Compound & Symmetry & Case & Theory & Remark & Largest spin moment on one atom [μB] \\
\hline
AgV2O6(100) & P-1 & 6.9 Å thick layer & r2SCAN & doubtful & 0.456 \\
CsVP2S7 & C2 & - & SOGGA11 & - & 1.724 \\
AlRbS2 & C2 & neutral point defect V_Rb, simulation box of 32 atoms & r2SCAN & - & 0.066 \\
VMnMgP2O8F2 & P-1 & - & r2SCAN+rVV10 & - & 3.774 \\
ReRb2Cl6(111) & Fm-3m & 23.0 Å thick layer & HSEsol & not the ground state & 2.103 \\
K2FeCuC6N6 & P-1 & - & rev-vdW-DF2+U & - & 0.717 \\
RhNbSb(110) & F-43m & 8.7 Å thick layer & PBEsol & - & 0.000 \\
Mg2TiAu3 & P4/mmm & (101) surface, 6.0 Å film & PBEsol & - & 0.758 \\
MnSe2O5(001) & C2/c & 7.6 Å thick layer & PBEsol & - & 4.216 \\
brannerite-type Ti2UO6(110) & - & 10.3 Å thick layer & PBEsol & - & 1.454 \\
VMnRbBr6(11-20) & P312 & 10.0 Å thick layer & HSE06 & - & 4.677 \\
Cr2Te2BrI & Pmm2 & - & HISS & - & 3.378 \\
ReNa2I6 & P-31m & - & BEEF-vdW & not the ground state & 2.274 \\
VInMgCl6(11-20) & P312 & 6.3 Å thick layer & HSE06 & - & 1.784 \\
Y6MoO12 & R-3 & Ti substituting for Y, 1 in 12 & WC & doubtful: differences from other cells or methods may come from unequal k-meshes, smearings or other settings & 0.721 \\
V2BaF6 & P-31m & - & r2SCAN & not the ground state & 2.437 \\